First-principles data

We ran r2SCAN ΔSCF on r2SCAN+rVV10 geometries on an N atom (bonded to 2 C and Si) of intact adsorbed SiMe3(NEt2) on Ru(0001), with a quarter layer of O in hcp hollows (2×2) (coverage 0.99 per nm²) (remark: not checked against measurements) and found that its initial-state part of the N 1s shift (relative to N bonded to 2 C and Si in gaseous SiMe3(NEt2), after adding the adsorbate-free surface's work function) is 1.52 eV.

We ran r2SCAN ΔSCF on r2SCAN+rVV10 geometries on an N atom (bonded to 3 C, and to Ti of the surface) of intact adsorbed NMe3 on bare TiN(100) (coverage 0.86 per nm²) (remark: its lab check passed, but had no case like this) and found that its N 1s initial-state shift vs. the substrate line is 2.30 eV.